compound & symmetry & method & R(450 nm) [%] & R(550 nm) [%] & R(633 nm) [%] & R(650 nm) [%] \\
\hline
TiTa2B6 & P6/mmm & r2SCAN & 47 & 62 & 65 & 65 \\
Cu$_{2}$GdLiP$_{2}$ & P$\bar{3}$m1 & r2SCAN & 41 & 44 & 45 & 45 \\
AlCu$_{2}$YSi & I4mm & r2SCAN & 43 & 45 & 47 & 48 \\
ZrNi2Sn2 & P4/nmm & r2SCAN & 53 & 52 & 50 & 50 \\
Ga$_{3}$Y$_{2}$Si$_{2}$ & C2/m & r2SCAN & 61 & 61 & 61 & 61 \\
PtK$_{6}$As$_{2}$ & R$\bar{3}$m & r²SCAN+rVV10 & 35 & 32 & 24 & 23 \\
Ru$_{2}$Sm$_{3}$Ge$_{2}$ & Pbcm & r2SCAN & 53 & 55 & 55 & 55 \\
SrPd2Zn9 & I41/amd & r2SCAN & 60 & 69 & 73 & 73 \\
Cu$_{8}$Pd$_{3}$Ca & P3m1 & r2SCAN & 57 & 62 & 62 & 61 \\
GaRhCu$_{2}$ & F$\bar{4}$3m & r2SCAN & 48 & 56 & 62 & 63 \\
PtLi$_{2}$P & R3m & r2SCAN & 36 & 49 & 56 & 56 \\
InHf$_{6}$Mg & P4/mmm & r2SCAN & 51 & 59 & 58 & 59 \\
Zn$_{2}$Co$_{4}$Mn$_{2}$C & I4/mmm & r2SCAN & 51 & 57 & 54 & 54 \\
SnAu$_{6}$Ba$_{2}$Si & R$\bar{3}$m & r2SCAN & 52 & 58 & 59 & 59 \\
Ga$_{3}$PtSc$_{2}$ & Pmm2 & r2SCAN & 50 & 52 & 56 & 56 \\
Au$_{3}$SrGe$_{2}$ & C2/m & r2SCAN & 48 & 56 & 57 & 57 \\